Formula	Space group	Case	Method	Remark	Result
glassy AlOF	-	reaction Al* + F* + Hacac(g) → Al(acac)* + HF(g) at a top Al atom (originally bonded to 4 F and 2 O), rebuilt surface geometry, in-plane cell area 1.39 nm²	r2SCAN+rVV10	not checked against measurements; one site of one small amorphous model	reaction energy of the ligand's uptake -1.00 eV
H at the Σ17 (410)[001] symmetric tilt grain boundary in fcc Cu	-	interstitial, 1.26 solute atoms per nm²	PBEsol + Landauer transport	the same calculation in r2SCAN missed its lab check on pure metals' clean boundaries; may not be converged	specific resistance added to the clean boundary's 0.020 fΩ m²; specific resistance 0.148 fΩ m²; mean electron reflection probability 14.4 %; Landauer conductance per area 0.9741 ×10¹⁵ S/m²
amorphous GaZnO_x (Ga/Zn = 2/1)	-	Zn atom (neighbours O at 1.98, 1.99, 2.12, 2.12 and 2.27 Å; nearest metal Zn at 2.85 Å; 2.8 Å from the defect) at interstitial H (charge 0; as H on metal; nearest metals Zn at 1.7 Å, Ga at 1.9 Å, Ga at 2.6 Å, Zn at 2.8 Å and Ga at 3.4 Å)	HSE06 on r2SCAN geometries	a learned potential made the glass; the structure isn't a minimum in HSE06; the isotropic part lacks core polarization; this form is never the stable one in HSE06	isotropic ⁶⁷Zn hyperfine coupling -5.4 MHz; principal ⁶⁷Zn hyperfine value (smallest in size) -5.2 MHz; principal ⁶⁷Zn hyperfine value (middle in size) -5.4 MHz; principal ⁶⁷Zn hyperfine value (largest in size) -5.5 MHz
gaseous SiH2(OEt)	-	name: ethoxodihydridosilicon	ωB97M-V//ωB97X-D3(BJ)	-	change in the cation's energy on relaxing from the neutral's geometry -1.11 eV; change in the anion's energy on relaxing from the neutral's geometry -0.72 eV
Hf(NEt2)4 adsorbed on Ru(0001), with a full layer of H in fcc hollows	-	coverage 0.63 per nm², intact	r2SCAN+rVV10	at best metastable, as a reacted form is lower in r2SCAN+rVV10	shortest nonbonded distance from adsorbate H to surface Ru 2.72 Å; largest change in Hf-N bond length on adsorption 0.013 Å; largest change in C-H bond length on adsorption 0.011 Å
gas-phase reaction Ca(dmp)2 → Ca(dmp) + dmp	-	dmp: 3-dimethylaminopropyl	PBE0-D3(BJ)	-	Ca-C distance to the leaving ligand in the reactant 2.462 Å; Ca-N distance to the leaving ligand in the reactant 2.492 Å; total Wiberg-Mayer bond order to the leaving ligand 0.44; Bader charge on the leaving ligand in the reactant -0.77 e; electronic dissociation energy to unrelaxed fragments 325 kJ/mol
N(CH3)2 adsorbed on Si-terminated tetragonal MoSi2(112) precovered with 1.6 N(CH3)2 per nm²	-	lateral cell area: 1.24 nm²	rev-vdW-DF2	-	net Bader charge on the adsorbate -0.73 e; work function change on adsorption -0.11 eV; highest harmonic wavenumber of the adsorbate 2999 cm-1
solution-phase equilibrium NO3⁻ + [Pd(H2O)4]²⁺ ⇌ [Pd(NO3)(H2O)3]⁺ + H2O (solvent: water)	-	ligand, in any protonation state: nitrate	ωB97M-V/C-PCM//B3LYP-D4 with no outer waters	the same calculation in ωB97M-V/SMD missed its lab check	log10 of the binding constant at 25 °C 9.3
fcc Ir Σ5(310)[001] symmetric tilt grain boundary	-	-	LAK + Landauer transport	the same calculation in r2SCAN missed its lab check	specific resistance 0.822 fΩ m²; mean electron reflection probability 62.4 %; Landauer conductance per area 0.7586 ×10¹⁵ S/m²
chlorine substituting for oxygen in amorphous InGaZnO4 generated with a cooling rate of 270 K/ps	-	O site, pre-defect bonds 1.82/1.84 Å to Ga and 2.31 Å to In, E_F = E_C, vs. ½Cl2 and ½O2	HSE06	a learned potential made the glass; not checked against measurements; one site in one model; may include the glass's own relaxation	formation energy (charge +1) 2.58 eV
surface dissociation step NH2CH2CH2NH2* + * → NH2CH2CH2NH* + H* on Al/Ni-terminated NiAl(110)	-	-	RPBE//rev-vdW-DF2	not checked against measurements	reaction energy (each species adsorbed separately) 0.19 eV
unsupported 5-cation-layer Hf0.5Zr0.5O2 (101) slab cleaved from the centrosymmetric orthorhombic Pbcn phase	-	indices defined for lattice constants 4.9, 5.7, 5.2 Å, hafnium and zirconium occupying alternate planes, nothing adsorbed	one-shot HSE06 on r2SCAN+rVV10 orbitals and geometries	this method missed its lab check; it may have no barrier to the lower form; only metastable; the k-mesh can miss a band edge	ionisation energy (from the bulk band edge, face with the higher vacuum level) 7.67 eV; ionisation energy (from the bulk band edge, face with the lower vacuum level) 7.29 eV
reaction Mo(PhMe)2(g) + 22 (CH3)2NNH2(g) → Mo(s) + 22 HN(CH3)2(g) + 14 HCN(g) + 8 NH3(g)	-	-	rev-vdW-DF2	this method missed its lab check, putting depositions too far uphill	electronic reaction energy -3.17 eV; reaction free energy with each gas at 1 bar (200 °C) -21.74 eV; reaction free energy with each gas at 1 bar (300 °C) -25.26 eV; reaction free energy with each gas at 1 bar (400 °C) -28.78 eV
amorphous 2:1:1 indium-gallium-zinc oxide	-	O atom (bonded to 1 In and 2 Ga at 1.82 to 2.14 Å), defect-free, melt-quenched sample 4	HSE06 on r2SCAN geometries	such values missed their lab check; a learned potential made the glass	quadrupole coupling C_Q of ¹⁷O 5.97 MHz
zinc-blende Si0.5Ge0.5	F-43m	complex formed by H in an interstitial position and a missing Si atom, an ordered alloy, charge 0, spin 1/2, about Cs symmetry, nucleus: Ge with 3 Si at 2.40 to 2.50 Å and 1 H at 2.75 Å, 3.71 Å from the atom with the most spin, mean of 2 alike	HSE06	rough, as it's sensitive to the k-mesh; the isotropic part lacks core polarization	isotropic ⁷³Ge hyperfine coupling a -22.5 MHz; axial ⁷³Ge hyperfine coupling b (A∥ = a + 2b) -1.34 MHz
aqueous [Ta(SO4)2(OH)(H2O)3] complex	-	dodecahedral, singlet, ligand bound by 4 sulfuryl O; ligand, in any protonation state: sulfate	B3LYP-D4/C-PCM with no outer waters	-	highest harmonic wavenumber 3793 cm-1
surface reaction Al(CH3)3Cl_ads → Al(CH3)2Cl_ads + CH3_ads over Co(0001)	-	-	harmonic transition-state theory on r2SCAN+rVV10//rev-vdW-DF2	the same calculation in rev-vdW-DF2 missed its lab check on barriers; a bond is so stretched that an adsorbate may be little more than its pieces; a reactant or product has no intact minimum	log10 of the forward rate constant in s⁻¹ (200 °C) 11.3; log10 of the forward rate constant in s⁻¹ (300 °C) 11.5; log10 of the forward rate constant in s⁻¹ (400 °C) 11.6
HCl on hydroxylated β-Ga2O3(010) with 5.8 nm⁻² terminal and 5.8 nm⁻² bridging OH	-	coverage 0.73 per nm², reacted: split into Cl (on Ga) and H (on O), 1 Cl-H bond opened	RPBE-D3//r2SCAN+rVV10	not checked against measurements; other products may be lower	reactive adsorption energy from the gas (negative if exothermic) -1.26 eV
the reaction AlF2* → AlF* + F* on Al/Co-terminated CoAl(110)	-	-	harmonic transition-state theory on optB88-vdW//rev-vdW-DF2	the same calculation in rev-vdW-DF2 missed its lab check on barriers	log10 of the forward rate constant in s⁻¹ (200 °C) 5.7; log10 of the forward rate constant in s⁻¹ (300 °C) 7.0; log10 of the forward rate constant in s⁻¹ (400 °C) 7.9; log10 of the backward rate constant in s⁻¹ (300 °C, per site at unit coverages) 11.7
α-quartz SiO2(0001) with 9.7 geminal silanols per nm²	-	recoil ejection of O from the surface, momentum imparted along the outward normal to O lying 1.51 Å below the uppermost atom and held to the surface by 2 O-Si bonds, 1.44 nm² surface cell at 0 K	HSE06 on r2SCAN geometries	not checked against measurements	frozen-atom removal energy (to take neutral O far away with every atom frozen) 9.33 eV
gaseous OsI3	-	name: osmium triiodide	ωB97X-D3(BJ)	-	shortest Os-I distance (center to ligand) 2.467 Å; longest Os-I distance (center to ligand) 2.507 Å; smallest I-Os-I angle 107 degrees; largest I-Os-I angle 147 degrees
gas-phase reaction ZnCl(OMe) → ZnCl + OMe	-	-	CCSD(T)//PBE0-D3(BJ)	not checked against measurements	bond dissociation enthalpy at 298 K 357.1 kJ/mol
a-Ta2O5 slab with 4.7 surface OH per nm²	-	reaction O-[C3H9Si]* + Hf(NMe2)4 → O-Hf(NMe2)3* + [C3H9Si]NMe2 (Hf(NMe2)4 = tetrakis(dimethylamido)hafnium) at a full inhibitor layer of (dimethylamino)trimethylsilane (bound by SiMe3(NMe2) + H* → SiC3H9* + C2H7N; 3.9 per nm²), less one molecule per cell,, 1.27 nm² supercell, gas pressure 10 Pa	transition-state theory on rev-vdW-DF2//r2SCAN+rVV10	not checked against measurements; from a constrained structure, not a true saddle; one patch of a glass that a learned potential made; the slab has a lower form; with estimated vibrations	log10 of the rate constant of the reaction from the adsorbed state in s⁻¹ (250 °C) -10.6
bare NiSi(010), in the setting Pnma, whose b is the shortest axis	-	Cl atom (bonded to W, and to Ni of the surface) of intact adsorbed WOCl4, coverage 0.89 per nm²	r2SCAN on r2SCAN+rVV10 geometries	the thin slab distorts; the surface is metastable, as it has a lower form; at best metastable, as a reacted form is lower	Bader charge of Cl (ground state) -0.52 e; Bader charge of Cl (with the core hole, counting its charge) -0.02 e; adsorbate's gain of Bader electrons with the core hole (which overstates the charge transfer) 0.72